DFT results

compound & symmetry & system & functional & remark & result \\
\hline
Ti6Nb3Ni2Pd & Cmmm & - & DFT (PBEsol) & doubtful: it relaxed to a cell whose proportions differ from the given one's by over 8% & polycrystalline longitudinal sound velocity 5.584 km s⁻¹; speed of sound (shear waves, polycrystal) 2.644 km s⁻¹; θD^el 357.0 K \\
Cs4Na2Li2TeSe3 & Fmm2 & under 4.5 GPa & hybrid DFT (HSE06) & - & volume 28.4 Å³ per atom \\
HfPdTe4 & P-3m1 & - & OFR2 & - & enthalpy of formation -0.60 eV per atom \\
Ca2AuIn & P4/mmm & - & DFT-LDA & - & average DOS within approximately ±0.2 eV of the Fermi level 0.574 states/eV per atom \\